Within r²SCAN, the (100) surface plane of Ti2Zn5Si in Pbam (13.7 Å film) is found to have a surface formation energy of 1.97 J/m^2.